Computed values

Li3Ga2 in R-3m was studied in LDA, where its DOS within ~0.2 eV of E_F equals 0.186 states/eV per atom.
Within PBE, B1 BaS (-1.5% isotropic strain within the (111) plane) is found to have an elastic strain energy of 3.484 meV atom⁻¹ and a ⟨σ_∥⟩ (tension positive) of -1.088 GPa.
LiPGeO4 in I-4 was studied in PET-MAD-S 1.6 (machine-learned potential) (remark: without LO-TO splitting), where its ω_max(Γ) equals 965 cm⁻¹.
La2O2Se in P-3m1 was studied in HSE06@PBE, where its calculated E_gap equals 3.50 eV.
Within PBEsol, Hf2VN3 in P-3m1 (remark: doubtful) is found to have a volume per atom of 10.4 Å3/atom.
NiCu2Al in F-43m was studied in AM05 (remark: doubtful: it includes the strain energy of another functional's geometry), where its formation enthalpy equals -0.29 eV atom⁻¹.
Within LDA, NiSi3P4 in I-42m (-1.5% isotropic strain within the (001) plane) is found to have an elastic strain energy of 4.532 meV atom⁻¹ and a ⟨σ_∥⟩ (tension positive) of -2.926 GPa.
Within r²SCAN, B2 CoAl is found to have a volume per atom of 11.3 Å3/atom.